Calculated properties

When the Rh(acac)3* → Rh(acac)2* + acac* step on rhodium (111) bearing 0.6 adsorbed acetylacetonate per nm² (1.57 nm² cell, acac: acetylacetonate) is calculated with harmonic transition-state theory on r2SCAN+rVV10//rev-vdW-DF2 (remark: the same calculation in rev-vdW-DF2 missed its lab check on clean surfaces' barriers; any barrier to entering the layer is left out; an earlier saddle may be higher; the slab's lower magnetic state isn't used; may be too fast, as any rise to the separated fragments isn't counted), the log10 of the unblocked reaction probability per gas-surface encounter at 300 °C (no blocking by the layer) is 0.0.

We ran DFT (r2SCAN) on the manganese–carbon pair, where manganese replaces aluminum and carbon is displaced from the center of a vacant nickel site, in nickel monoaluminide (NiAl) (Pm-3m) (CsCl structure type, 108-site cell, separated by 3.78 Å (4.75 Å between the unrelaxed lattice sites), 1 common host neighbour(s), C with 1 Ni and 4 Al neighbours) and found that its V_rel(pair) − ΣV_rel(isolated defects) is -0.1 Å³, its maximum displacement d_max of the host atoms is 0.22 angstrom, its QTAIM atomic charge q(Mn) is 0.59 e, its nearest Mn–Ni separation is 2.43 angstrom, its offset Δr(Mn) from the lattice site is 0.03 angstrom and its QTAIM atomic charge q(C) is -2.40 e.

We ran r2SCAN+rVV10 on the reaction O-H* + Ge(OEt)4 → O-Ge(OEt)3* + EtOH (first ligand exchange) on α-cristobalite SiO2(101) with 4.9 single silanols per nm² (1.63 nm² cell) and found that its saddle-point distance R(H···O) of the bond formed in the reaction is 1.22 angstrom, its saddle-point distance R(Ge···O) of the bond formed in the reaction is 2.12 angstrom, its saddle-point distance R(O···H) of the bond broken in the reaction is 1.20 angstrom, its saddle-point distance R(Ge···O) of the bond broken in the reaction is 1.88 angstrom and its TS imaginary frequency (lower bound) is 860 1/cm.

We ran hybrid DFT (HSE06) on adjacent oxygen substituents on two selenium sites of the same plane in free-standing monolayer 2H-MoSe2 (remark: not checked against measurements) and found that its neutral defect formation energy referenced to O2 gas and solid Se is -2.23 eV.

When Al on Zr's site in HfZrO4 (Pc) (net spin 1 μB at charge 0 and 0 μB at charge -1) is calculated with hybrid DFT (HSE06) (remark: the same atoms are lower as another defect), the (0/−) level relative to the valence band maximum is 1.03 eV and the (0/−) level's depth below the conduction band minimum is 4.59 eV.

When an ordered monolayer of the alkene C6H12 (Ge-H* + R-CH=CH2 → Ge-CH2CH2R*, R = butyl) on H–Ge(111) (one H on each surface Ge) (areal density 4.81 nm⁻², 2-molecule supercell) is calculated with r2SCAN+rVV10 on rev-vdW-DF2 geometries (remark: this kind of calculation missed its lab check; such changes were mostly too negative), the work function shift ΔΦ on coating (vacuum-level step, excluding band bending) is -0.87 eV.

We ran CCSD(T)//ωB97X-D3(BJ) on the oxidative addition reaction RhH(CO)3 + CH3CH2I → RhH(C2H5)I(CO)3 in the gas phase (remark: the same calculation in ωB97M-V missed its lab check on transition metals' reaction enthalpies) and found that its molar reaction enthalpy Δ_rH at T = 298 K is -68.6 kJ mol⁻¹.

We ran hybrid DFT (HSE06) on an O vacancy in amorphous In-Sn oxide (In:Sn = 9:1) (mean over sites, Fermi level at the conduction band minimum, against ½O2) (remark: a learned potential made the glass; not checked against measurements) and found that its charged-state formation energy (q = +2) is 1.61 eV.